compound & space group & case & theory & remark & result & experiment \\
\hline
FeCuPd$_8$Pt & Cm, monoclinic & - & EAM (force field) & - & bulk elastic modulus 186 GPa & - \\
PdCl$_2$ (palladous chloride) & - & point defect Va$_{\mathrm{Pd}}^{×}$ in a sheet, supercell of 36 atoms & r2SCAN+rVV10 & - & ionization potential 6.82 eV & - \\
ordered In$_{0.75}$Ga$_{0.25}$Te$_{0.75}$S$_{0.25}$ & Cm, monoclinic & point defect S$_{\mathrm{In}}^{×}$ (4-fold site), 32-atom host supercell, chemical potentials taken from the elemental phases & DFT-PBEsol & - & formation enthalpy 1.89 eV & - \\
GeBi$_2$Te$_4$ & R$\bar{3}$m, rhombohedral & - & DFT-HSE06 & - & calculated widest band gap in the vicinity of the Fermi level 1.047 eV; calculated energy separation between the highest filled and lowest empty states 1.047 eV & band gap 0.23 eV \\
Ba$_2$NbO$_4$ & I4/mmm, tetragonal & (001) slab, 19.8 Å thick film & DFT-PBEsol & - & vacuum work function 1.95 eV & - \\
ordered Zr$_{0.5}$Ti$_{0.5}$SeTe & - & point defect Te$_{\mathrm{Se}}^{×}$ in a sheet, 36-atom host supercell, chemical potentials taken from the elemental phases & PET-MAD-S 1.6 (machine-learned potential) & - & formation enthalpy 0.74 eV & - \\
GaAl$_5$P$_3$As$_3$ & Pmm2, orthorhombic & point defect Va$_{\mathrm{As}}^{×}$ (site 1 of 3), supercell of 24 atoms & DFT-PBEsol & - & average nearest-neighbor outward relaxation at the defect site -0.183 angstrom; maximum host-atom displacement Δr$_{max}$ 0.772 angstrom & - \\
ordered Mg$_{0.5}$Hg$_{0.5}$Se & Cm, monoclinic & (010) slab, 10.7 Å thick film & DFT-PBEsol & - & ionization potential 5.76 eV & - \\
Pb$_2$AsI & R3m, rhombohedral & point defect S$_{\mathrm{As}}$, substitution level 1/7 & r2SCAN+SOC & - & average DOS within approximately ±0.4 eV of the Fermi level 0.212 states/eV per atom & - \\
NaTaN$_2$ & I$\bar{4}$2d, tetragonal & (110) slab, 7.5 Å thick film & DFT-r2SCAN & - & γ$_{surf}$ 2.01 J/m^2 & - \\
ScBi$_2$S$_4$Br & C2/m, monoclinic & point defect Va$_{\mathrm{Bi}}^{×}$, supercell of 48 atoms & DFT-PBEsol & doubtful: it relaxed to a cell whose proportions differ from the given one's by over 8% & calculated widest band gap in the vicinity of the Fermi level 1.065 eV; calculated energy separation between the highest filled and lowest empty states 0.000 eV & - \\
Sc$_2$Ir$_3$Sn$_2$ & R3m, rhombohedral & point defect Sn$_{\mathrm{Ir}}^{×}$ (site 2 of 3), supercell of 28 atoms & DFT-r2SCAN & - & average DOS within approximately ±0.4 eV of the Fermi level 0.277 states/eV per atom & - \\